Simulation summary

Zn5SeTe4 (space group Imm2) by PBEsol (remark: doubtful) => low-frequency dielectric constant 11.5
PdCu₂Ti (space group P4/mmm) by PBEsol+SOC => density of states N(E) averaged over approximately EF ± 0.4 eV 1.303 states/eV per atom, max. atomic spin moment ms 0.637 μ_B, maximum on-site orbital magnetic moment (absolute value) 0.007 μ_B